Calculated properties

Compound; Space group; System; Functional; Result
Nb5Cu; P4/mmm; (103) surface; GGA-PBEsol; work function 4.4 eV
zinc blende boron monophosphide; -; (110) facet; G0W0@r2SCAN, with the vacuum from r2SCAN; "electron affinity by G0W0 4.29 eV; ionisation energy by G0W0 at the most stable face 6.44 eV"
HfAl; Pnma; -; r²SCAN; volume 19 Å³ per atom
ordered CdSn0.5Ge0.5As2; I-4; start: HSE06; GW (G0W0@HSE06); calculated band gap 0.5 eV
NaCrSi2O6 pyroxene; -; (22-1) facet; r2SCAN+U; surface energy 1.3 J/m²
ordered Mn3Ge0.5Si0.5; C2/m; -; r²SCAN; "shear modulus 60 GPa; Young's modulus 137 GPa"
ordered Hf0.5Zr0.5O2; P21; -; r²SCAN; "density 7.92 g/cm³; energy above competing phases 0 meV/atom; cohesive energy 7.67 eV/atom"
VCuAl2; P4/mmm; -; r2SCAN+rVV10; "largest atomic moment 1.38 μB; magnetisation 0.00 T; size of the spin polarisation at Fermi level 0.00 %"
Ti3AuN; Pm-3m; (110) facet; r²SCAN; surface energy 2.3 J/m²
ZrTaS4; P2/m; (001) facet; r2SCAN+rVV10; surface energy 0.2 J/m²
Pt5Ge2; P63cm; -; r²SCAN; formation energy -0.2 eV per atom
Hg2BeTe3; Cmc21; (100) facet; r2SCAN+rVV10; surface energy 0.2 J/m²
CuGa15Si16O48; P31m; (10-11) facet; r²SCAN; surface energy 1.2 J/m²
TiGe4O10; P-1; put: Al, on: Ge, density: saturated, kelvin: 300, level: hse06-edges; py-sc-fermi, on r2SCAN's energies with HSE06's band edges; "log10 of the free holes per cm³ at 300 K 7.2; log10 of the dissolved acceptor atoms per cm³ 18.8; Fermi level at 300 K, above the valence-band top 0.74 eV"
Mg3MoO6; R-3; -; HSE; "calculated least direct gap 3.94 eV; calculated band gap with spin-orbit coupling 3.81 eV"
Ni7PdSi8; P-1; (1-10) facet, non-spin-polarized; r²SCAN; surface energy 1.8 J/m²